Simulation summary

| Formula | Case | Method | Remark | Result |
|---|---|---|---|---|
| Si(100)-(2×1), with one NH2 and one H on each dimer, and every NH2 on the same side of the row | etch step (*Si)2(*SiH)Si(NH2) + HBr(g) → (*Si)2(*SiH)SiBr + NH3(g) (HBr replacing NH2), 1.18 nm² cell | RPBE//r2SCAN+rVV10 | not checked against measurements; a proton is already shared or passed in the adsorbed state | pre-reaction adsorption energy (negative = favorable) -0.50 eV |
| α-cristobalite SiO2(101) with 4.9 single silanols per nm² | reaction O-SnCl3* + H2O → O-SnCl2(OH)* + HCl (co-reactant's ligand exchange; following O-H* + SnCl4 → O-SnCl3* + HCl; the grafted Sn is bonded to one O of the surface), 1.63 nm² cell | RPBE//r2SCAN+rVV10 | not checked against measurements | adsorption energy prior to reaction (negative values indicate binding) -0.65 eV; ΔE_rxn (separated reactants → separated products) 0.18 eV; energy of the adsorbed products relative to the separated reactants, prior to desorption 0.06 eV; volatile by-product desorption energy 0.12 eV |
| β-Si3N4(0001) with 6.0 × 10¹⁴ OH/cm² and 6.0 × 10¹⁴ NH/cm² | etch step (*N)Si(OH)3 + H2O(g) → *NH + Si(OH)4(g) (H2O breaking the last Si-N back bond; once the site has reacted with 2 H2O), lateral cell size: 1.50 nm² | RPBE//r2SCAN+rVV10 | not checked against measurements; the reference surface relaxed to a lower form; the surface is metastable, as it has a lower form | pre-reaction adsorption energy (negative = favorable) -0.18 eV; ΔE (separated reactants → separated products) -0.74 eV; ΔE (separated reactants → adsorbed products) -0.81 eV; desorption energy E_des of the volatile product 0.07 eV |
| Ge(100)-(2×1), with one H on each dimer atom | reaction Ge-H* + SiH2Cl2 → Ge-SiH2Cl* + HCl (ligand exchange on a hydrogen-ended surface), 1.28 nm² cell | HSE06-D3(BJ)//r2SCAN+rVV10 | not checked against measurements | adsorption energy prior to reaction, negative for binding -0.44 eV; ΔE_rxn from the separated reactants to the separated products 0.32 eV; ΔE_rxn from the separated reactants to the adsorbed products, prior to desorption 0.06 eV; energy of desorption of the gaseous product 0.26 eV |